First-principles data

MACE-MPA-0 (machine-learned potential) predicts that orthorhombic Pb2 S3 Sn2 Te1 (Pmmm, #47) has an energy of formation of -0.41 eV/atom.